Computed values

Mg6SiSnGe (space group Imm2), under biaxial strain of +2.4% in the (010) plane | DFT-PBE | distance from germanium to the furthest atom in its first coordination sphere: 2.851 Å | (010) out-of-plane strain: -1.231 %
GeSi4C (space group Imm2), under uniaxial strain of -1% in the [001] direction | DFT (LDA) | distance from germanium to the furthest atom in its first coordination sphere: 2.319 Å | mean transverse normal strain: 0.302 %
Pt5Ni3Ge2Si6 (space group Pm), under uniaxial strain of +1.5% in the [100] direction | DFT-PBE | distance from germanium to the furthest atom in its first coordination sphere: 2.867 Å | mean transverse normal strain: -0.467 %
PdIr3GeSi (space group Pmma), at 6 GPa | DFT-PBE | distance from germanium to the furthest atom in its first coordination sphere: 2.787 Å | relative change in volume ΔV/V0: -2.526 %
SnGeTi2O8 (space group Pmmm), -0.8% uniaxial strain along [001] | DFT-PBEsol | distance from germanium to the furthest atom in its first coordination sphere: 1.969 Å | mean transverse normal strain: 0.085 %
GeSi2O6 (space group C222), under biaxial strain of +2.4% in the (100) plane | DFT-PBEsol | distance from germanium to the furthest atom in its first coordination sphere: 1.741 Å | (100) out-of-plane strain: -2.341 %
SnGeSe4 (space group P2/m), +1% uniaxial strain along [001] | PBE+D3(BJ) | distance from germanium to the furthest atom in its first coordination sphere: 2.617 Å | mean transverse normal strain: -0.376 %
Ge2SSe3 (space group C2), under uniaxial strain of +0.8% in the [001] direction | DFT-PBE | distance from germanium to the furthest atom in its first coordination sphere: 2.402 Å | mean transverse normal strain: -0.120 %
Ge5Si3 (space group Pmm2), under uniaxial strain of -0.75% in the [100] direction | DFT-r2SCAN | distance from germanium to the furthest atom in its first coordination sphere: 2.450 Å | mean transverse normal strain: 0.143 %
Ge3Si5 (space group Amm2) | DFT-r2SCAN | distance from germanium to the furthest atom in its first coordination sphere: 2.406 Å
Ge7Si5 (space group Cm), -1.2% biaxial strain in the (001) plane | DFT-PBEsol | distance from germanium to the furthest atom in its first coordination sphere: 2.456 Å | (001) out-of-plane strain: 0.778 %
PtNiGeSi (space group Pm), under biaxial strain of +1% in the (100) plane | DFT-PBEsol | distance from germanium to the furthest atom in its first coordination sphere: 2.881 Å | (100) out-of-plane strain: -0.908 %